Simulation summary

- gaseous PtCp2⁻, doublet, rearranged, anion of: bis(cyclopentadienyl)platinum: ωB97X-D3(BJ) shortest Pt-C distance 2.158 Å